HSE06 on r²SCAN geometries run on indium zinc oxide (amorphous, 2 In per 1 Zn), O atom (bonded to 3 In at 2.05 to 2.13 Å), undefected host, quenched structure no. 1 (remark: such values missed their lab check; a learned potential made the glass) finished: ¹⁷O quadrupole coupling constant (C_Q) = 5.84 MHz
HSE06 on r²SCAN geometries run on low-density amorphous InGaZnO4 (5.53 g/cm³), O atom (bonded to 2 In and 1 Ga at 1.80 to 2.16 Å), undefected host, quenched structure no. 5 (remark: such values missed their lab check; a learned potential made the glass) finished: ¹⁷O quadrupole coupling constant (C_Q) = 5.24 MHz